{"formula": "La2Pd3Al5", "sg": "Ibam", "xc": "r²SCAN", "worst-axis resistivity scaling figure of merit ρ0 × λ [×10⁻¹⁶ Ω m²]": 39.3}
{"formula": "Zr5Sn3", "sg": "P6_3/mcm", "xc": "r²SCAN", "worst-axis resistivity scaling figure of merit ρ0 × λ [×10⁻¹⁶ Ω m²]": 38.5}
{"formula": "Ca2Cu4AlSi3", "sg": "P-4m2", "xc": "r²SCAN", "worst-axis resistivity scaling figure of merit ρ0 × λ [×10⁻¹⁶ Ω m²]": 13.5}
{"formula": "V2W6Al", "sg": "C2/m", "xc": "r²SCAN", "worst-axis resistivity scaling figure of merit ρ0 × λ [×10⁻¹⁶ Ω m²]": 19.8}
{"formula": "La4Mg3Co2", "sg": "P2/m", "xc": "r²SCAN", "worst-axis resistivity scaling figure of merit ρ0 × λ [×10⁻¹⁶ Ω m²]": 42.3}
{"formula": "BaNiCuP2", "sg": "I-4m2", "xc": "r²SCAN", "worst-axis resistivity scaling figure of merit ρ0 × λ [×10⁻¹⁶ Ω m²]": 29.1}
{"formula": "KMnTe2", "sg": "I-4m2", "xc": "r2SCAN+rVV10", "worst-axis resistivity scaling figure of merit ρ0 × λ [×10⁻¹⁶ Ω m²]": 70.6, "current spin polarization [%]": 100}
{"formula": "CaNiC2", "sg": "Amm2", "xc": "r²SCAN", "worst-axis resistivity scaling figure of merit ρ0 × λ [×10⁻¹⁶ Ω m²]": 408}
{"formula": "Cu4AuZn", "sg": "P6/mmm", "xc": "r²SCAN", "worst-axis resistivity scaling figure of merit ρ0 × λ [×10⁻¹⁶ Ω m²]": 8.49}
{"formula": "Pd3Au2Sn8", "sg": "Cmmm", "xc": "r²SCAN", "worst-axis resistivity scaling figure of merit ρ0 × λ [×10⁻¹⁶ Ω m²]": 13.6}
{"formula": "Y2NiTe", "sg": "R3m", "xc": "r2SCAN+rVV10", "worst-axis resistivity scaling figure of merit ρ0 × λ [×10⁻¹⁶ Ω m²]": 48.7}
{"formula": "CuPtTe4", "sg": "P2/m", "xc": "r2SCAN+rVV10", "worst-axis resistivity scaling figure of merit ρ0 × λ [×10⁻¹⁶ Ω m²]": 32.6}
{"formula": "Ca3Rh2As4", "sg": "C2/m", "xc": "r²SCAN", "worst-axis resistivity scaling figure of merit ρ0 × λ [×10⁻¹⁶ Ω m²]": 212}
{"formula": "BaZn2In2", "sg": "I4/mmm", "xc": "r²SCAN", "worst-axis resistivity scaling figure of merit ρ0 × λ [×10⁻¹⁶ Ω m²]": 18.6}
{"formula": "HfTiNbPt", "sg": "P4mm", "xc": "r²SCAN", "worst-axis resistivity scaling figure of merit ρ0 × λ [×10⁻¹⁶ Ω m²]": 14.5}
{"formula": "ScMgAuSn", "sg": "Pmmm", "xc": "r²SCAN", "worst-axis resistivity scaling figure of merit ρ0 × λ [×10⁻¹⁶ Ω m²]": 15.3}
{"formula": "Sc5Sn3Se", "sg": "P63/mcm", "xc": "r²SCAN", "worst-axis resistivity scaling figure of merit ρ0 × λ [×10⁻¹⁶ Ω m²]": 41.1}
{"formula": "NiIr", "sg": "P4/mmm", "xc": "r²SCAN", "worst-axis resistivity scaling figure of merit ρ0 × λ [×10⁻¹⁶ Ω m²]": 10.4}
{"formula": "Zr3Co2Al5", "sg": "P4/mbm", "xc": "r²SCAN", "worst-axis resistivity scaling figure of merit ρ0 × λ [×10⁻¹⁶ Ω m²]": 36.9}
{"formula": "MoSb2Se", "sg": "P21/c", "xc": "r²SCAN", "worst-axis resistivity scaling figure of merit ρ0 × λ [×10⁻¹⁶ Ω m²]": 268}
{"formula": "Sc5ZrAg4", "sg": "P4/mmm", "xc": "r²SCAN", "worst-axis resistivity scaling figure of merit ρ0 × λ [×10⁻¹⁶ Ω m²]": 25.0}
{"formula": "BaRhInGe", "sg": "P4/nmm", "xc": "r²SCAN", "worst-axis resistivity scaling figure of merit ρ0 × λ [×10⁻¹⁶ Ω m²]": 288}
{"formula": "MgCuGe", "sg": "P4/nmm", "xc": "r²SCAN", "worst-axis resistivity scaling figure of merit ρ0 × λ [×10⁻¹⁶ Ω m²]": 18.8}
{"formula": "Sr2Ga3Ge4", "sg": "Cmce", "xc": "r²SCAN", "worst-axis resistivity scaling figure of merit ρ0 × λ [×10⁻¹⁶ Ω m²]": 45.2}
{"formula": "ordered ZrGe0.5Si0.5", "sg": "P2_1/m", "xc": "r²SCAN", "worst-axis resistivity scaling figure of merit ρ0 × λ [×10⁻¹⁶ Ω m²]": 41.5}
{"formula": "LaRhIrSi2", "sg": "I-4m2", "xc": "r²SCAN", "worst-axis resistivity scaling figure of merit ρ0 × λ [×10⁻¹⁶ Ω m²]": 25.9}
{"formula": "Mg6Rh2Ag", "sg": "P4_2/mnm", "xc": "r²SCAN", "worst-axis resistivity scaling figure of merit ρ0 × λ [×10⁻¹⁶ Ω m²]": 16.3}
{"formula": "Sc2HfAs3", "sg": "I4/mmm", "xc": "r²SCAN", "worst-axis resistivity scaling figure of merit ρ0 × λ [×10⁻¹⁶ Ω m²]": 20.2}
{"formula": "EuRuGa", "sg": "P4/nmm", "xc": "r²SCAN", "worst-axis resistivity scaling figure of merit ρ0 × λ [×10⁻¹⁶ Ω m²]": 20.5, "current spin polarization [%]": -28}
{"formula": "YZr3", "sg": "Pmmn", "xc": "r²SCAN", "worst-axis resistivity scaling figure of merit ρ0 × λ [×10⁻¹⁶ Ω m²]": 29.6}
{"formula": "Ti2NbFe9", "sg": "R-3m", "xc": "r²SCAN", "worst-axis resistivity scaling figure of merit ρ0 × λ [×10⁻¹⁶ Ω m²]": 24.1, "current spin polarization [%]": 31}
{"formula": "Mg4Pt5Ga", "sg": "P4/mmm", "xc": "r²SCAN", "worst-axis resistivity scaling figure of merit ρ0 × λ [×10⁻¹⁶ Ω m²]": 15.7}